Simulation summary

1. SiF$_3$CH$_3$(a) → SiF$_2$CH$_3$(a) + F(a) on the Mo(110) facet: rev-vdW-DF2 (remark: this method missed its lab check; DFT didn't follow the whole path) barrier height from the adsorbed reactant to the transition state 0.31 eV, apparent activation energy relative to the gas-phase reactant -0.01 eV
2. RuO$_4$(a) → RuO$_3$(a) + O(a) on the Ru(10-11) facet: r2SCAN+rVV10//rev-vdW-DF2 (remark: the same calculation in rev-vdW-DF2 missed its lab check; it probably has a faster way to split) barrier height from the adsorbed reactant to the transition state 0.16 eV, apparent activation energy relative to the gas-phase reactant -6.86 eV